Q: What does DD-PBE0 on HSE06 geometries give for a lanthanum–zirconium defect pair (LaHf–ZrHf) in monoclinic HfO2 (P21/c, #14) (defect charge +2, electron spin 3/2, point symmetry ~C1)?
A: The summed spin population Σρ(Hf) is -0.08 electrons, the summed spin population Σρ(La) is 0.04 electrons, the summed spin population Σρ(O) is 3.06 electrons and the summed spin population Σρ(Zr) is -0.03 electrons.